Calculated properties

HSE06-D3(BJ)//r2SCAN+rVV10 run on 4H-SiC(0001) with single-bilayer steps and hydrogen passivation everywhere but the reaction site, reaction PH2* → PH* + H* (decomposition of an adsorbed fragment; the group's H moves to a surface C atom that is two bonds from its site) at two neighbouring atoms of a step's edge (C-PH2 and bare C), slab model with a 2.62 nm² lateral cell (remark: r2SCAN+rVV10 missed its lab check on barriers) finished: barrier height with respect to the start of the path = 0.54 eV, energy barrier of the reverse step = 1.59 eV